Computed values

[r2SCAN] Hf₃MoRu₂ in P4/mmm, No. 123, (110) face, 11.4 Å thin film: E_surf = 2.52 J/m2
[SevenNet-0 (machine-learned potential)] Ga₂Ge₂O₇ in C2/m, No. 12, (010) face, 4.3 Å thin film: E_surf = 1.06 J/m2
[PBEsol] Y₂ScGaN₄ in C2/m, No. 12, (010) face, 4.9 Å thin film: E_surf = 2.58 J/m2
[PET-OMat-S (machine-learned potential)] Ti₄AlSnC₂ in P6̄m2, No. 187, (112̄0) face, 4.6 Å thin film: E_surf = 2.12 J/m2
[r2SCAN] W₅Ag₂ in C2/m, No. 12, (110) face, 8.7 Å thin film: E_surf = 2.79 J/m2
[HSE06] In2Al2PSb3 in Cm, (010) surface, 4.4 Å film: E_surf = 0.44 J/m2
[r²SCAN+D3(BJ)-ATM] Sr₂CdAs₂ in Cmc2₁, No. 36, (100) face, 8.8 Å thin film: E_surf = 1.04 J/m2
[r2SCAN] Ti₂TaW₂Mo₄ in C2/m, No. 12, (100) face, 12.7 Å thin film: E_surf = 3.19 J/m2
[HSE06] Ti₂Al in Pnma, No. 62, (100) face, 10.2 Å thin film (remark: doubtful: it includes the strain energy of another functional's geometry): E_surf = 2.20 J/m2
[HSE06] MgNb2Ir2 in P4/mbm, (100) surface, 11.5 Å film (remark: doubtful: it includes the strain energy of another functional's geometry): E_surf = 2.71 J/m2
[optB88-vdW] Ca₅Ag₄Zn in P4/mmm, No. 123, (110) face, 10.3 Å thin film (remark: doubtful: it includes the strain energy of another functional's geometry): E_surf = 0.75 J/m2
[BLYP] 2H-Ag, (101̄1) face, 8.8 Å thin film (remark: doubtful: it includes the strain energy of another functional's geometry): E_surf = 0.53 J/m2 [lab value: Ag (Fm-3m): mean surface energy 1.14 J/m²]
[r2SCAN] La₂CoNiO₆ in R3̄, No. 148, (112̄0) face, 5.4 Å thin film: E_surf = 1.16 J/m2
[PBEsol] Au₃Sb₂ in Ibam, No. 72, (010) face, 22.7 Å thin film: E_surf = 0.51 J/m2
[vdW-DF3-opt2] KLiZnTe2 in I-4m2, (100) surface, 17.3 Å film (remark: doubtful: it includes the strain energy of another functional's geometry): E_surf = 0.47 J/m2
[HSE06] VWFe₂ in P4/mmm, No. 123, (110) face, 7.8 Å thin film (remark: doubtful: it includes the strain energy of another functional's geometry): E_surf = 3.46 J/m2
[PBEsol] Co2Pt2NiAl in C2/m, (010) surface, 5.5 Å film: E_surf = 2.40 J/m2
[HSE06] Co₂AgCu in R3m, No. 160, (112̄0) face, 7.8 Å thin film (remark: doubtful: it includes the strain energy of another functional's geometry): E_surf = 1.05 J/m2
[PBEsol] Au2SnSb in R-3m, (10-10) surface, 11.7 Å film (remark: doubtful: the cell, or its vacuum, may be too small for this result): E_surf = 0.72 J/m2
[r2SCAN] NbPd in P4/mmm, (101) surface, 11.5 Å film: E_surf = 2.13 J/m2
[PET-OMat-S (machine-learned potential)] RuRh4Pt4 in I4/mmm, (100) surface, 4.1 Å film: E_surf = 2.19 J/m2
[HSE06] CaAu3Zn3 in P63/m, (0001) surface, 10.5 Å film (remark: doubtful: it includes the strain energy of another functional's geometry): E_surf = 0.82 J/m2
[HSE06] In3Al2Sb5 in Imm2, (100) surface, 9.0 Å film: E_surf = 0.48 J/m2
[r²SCAN+rVV10] MgHgS₂ in Pmc2₁, No. 26, (110) face, 10.6 Å thin film (remark: doubtful: it includes the strain energy of another functional's geometry): E_surf = 0.50 J/m2